Calculated properties

r2SCAN+rVV10 on rev-vdW-DF2 geometries predicts that an ordered monolayer of the phosphonic acid C6H7O3P (R-PO(OH)2 → RPO3H* + ½ H2, R = phenyl) on uncoated θ-TaN(0001) whose outermost layer is Ta (3.84 × 10¹⁴ molecules/cm², 2 per cell) (remark: not checked against measurements; the uncoated surface has a lower, rebuilt form; not every molecule is bonded to the surface; a ring has leant over, and binds through its carbons; a proton has passed between the heads, so the equation gives their average form) has a grafting energy per molecule from the vapour onto the ungrafted surface (favourable when negative) of -3.98 eV.
CCSD(T)//ωB97X-D3(BJ) gives the gas-phase ion-pair formation e⁻ + ScCl3(NHMe2) → ScCl3⁻ + HNMe2⁺ + e⁻ (remark: not checked against measurements) a thermodynamic energy threshold E_thr at 0 K of 8.50 eV.
r2SCAN+rVV10//rev-vdW-DF2 gives HCOO adsorbed on Rh(111) precovered with 2.5 Me-amd per nm² (1.57 nm² cell, Me-amd: N,N'-dimethylacetamidinate) (remark: the same calculation in rev-vdW-DF2 missed its lab check on clean surfaces; the slab's lower magnetic state isn't used) a formation energy relative to H2O(g), CH4(g) and H2(g) of 1.05 eV.
r2SCAN-D4//ωB97X-D3(BJ) gives the gas-phase ion-pair formation e⁻ + MnEt(CO)5 → Mn(CO)5⁻ + C2H5⁺ + e⁻ (remark: not checked against measurements; the double hybrid and the other functionals disagree) a thermodynamic energy threshold E_thr at 0 K of 7.10 eV.
RPBE//r2SCAN+rVV10 predicts that the reaction OH* + NH3 → NH2* + H2O (surface group's replacement) on hydroxylated rutile SnO2(110), with 4.7 terminal OH and 4.7 bridging OH per nm² (1.29 nm² cell) (remark: not checked against measurements; sensitive to the slab's thickness) has a ΔE_ads before reaction (negative if bound) of -0.20 eV and an energy of reaction from isolated reactants to adsorbed products, before any product desorbs of 0.25 eV.
RPBE on r2SCAN geometries gives one impact of a neutral 50 eV Ar atom on β-Si3N4(0001) slab carrying 6.0 NH2 and 6.0 NH per square nanometer (incident along the normal, aimed at a point 0.1 Å from the highest Si atom, on a line that passes 0.52 Å from H 0.9 Å above the top and 0.98 Å from N at the top, slab at 0 K, at the moment of the greatest force on the projectile) (remark: not checked against measurements; one trajectory, not a mean) an E_pot − E_pot(slab at rest, projectile at ∞) of 24.15 eV.
r2SCAN with half a core hole predicts that an O atom (of a hydroxyl; neighbours Ga at 1.88 Å (which has 4 O), Ga at 1.96 Å (6 O); H at 0.978 Å; 0.98 Å from the defect) at interstitial H (charge +1; as a hydroxyl; nearest metals Ga at 2.4 Å, Ga at 2.5 Å, Ga at 2.5 Å, Ga at 2.6 Å and Ga at 3.0 Å) in am-Ga2O3 (1 eV broadening applied, energy calibrant: measured ZnO peak) (remark: not checked against measurements; a learned potential made the glass) has an oxygen K-edge photoabsorption cross section at peak 1 of 3 of 1.07 Mb, an O K-edge absorption cross section at the 2nd of 3 peaks of 1.22 Mb and an oxygen K-edge X-ray absorption cross section at peak 3 of 3 of 1.23 Mb.
r2SCAN on HSE06 geometries gives a V_Ge-Ga_Ge pair in α-germanium (at the measured lattice, charge -2, spin 1/2, about Cs symmetry, nucleus: Ge with 4 Ge at 2.45 to 2.47 Å, 4.3 Å from the atom with the most spin, mean of 2 alike) (remark: probably depends on the cell's size; sensitive to the k-mesh; the isotropic part lacks core polarization) an isotropic hyperfine coupling A_iso of the ⁷³Ge nucleus of -7.67 MHz and a uniaxial part (A∥ − A_iso)/2 of the Ge-73 hyperfine tensor of -2.07 MHz.
HSE06-D3(BJ)//r2SCAN+rVV10 predicts that the reaction P2(g) → P2* (adsorption of a growth species) on clean InP(111)A-2×2 (1.80 nm² cell) (remark: not checked against measurements) has a ΔE_ads (negative when energetically favorable) of -1.36 eV.
DFT (PBEsol) gives the band of the bend of OH bonded to two Hf and Mo (the lower in wavenumber of 2 such; one mode per cell) at the reacting site after the step O-H* + MoO2Cl2 → O-MoO2Cl* + HCl on hydroxylated (001) face of monoclinic-phase HfO2 with bridge-bonded OH at an areal density of 7.6 nm⁻² (cell area 1.1 nm²) (remark: such values missed their lab check in r2SCAN+rVV10; the product may have lower forms; less sure, as it couples to atoms that were held) a band position (harmonic approximation) of 568 1/cm.
DFT (r2SCAN) gives indium(III) arsenide (InAs) in F-43m, No. 216 (one-dimensional strain normal to (100), laterally clamped) an interatomic distance of the most elongated In-As neighbor pair at 0% strain in tension of 2.646 angstrom, an interatomic distance of the most elongated In-As neighbor pair at 1.2% strain in tension of 2.656 angstrom, an interatomic distance of the most elongated In-As neighbor pair at 3% strain in tension of 2.672 angstrom, an interatomic distance of the most elongated In-As neighbor pair at 6% strain in tension of 2.700 angstrom, an interatomic distance of the most elongated In-As neighbor pair at 9% strain in tension of 2.727 angstrom and an interatomic distance of the most elongated In-As neighbor pair at 12% strain in tension of 2.756 angstrom.
DD-r2SCAN + one-dimensional multiphonon theory with HSE06 coupling gives the Be_Al defect in corundum (aluminium oxide) (total magnetic moment 1 μB for q = 0 and 0 μB for q = -1) (remark: from an extrapolated curve; near or past the s-wave limit, so it only shows fast capture; such values missed their lab check badly, and real capture can be far faster) a direct nonradiative multiphonon hole capture cross section at T = 300 K, initial charge state -1 of 2.9e-14 cm².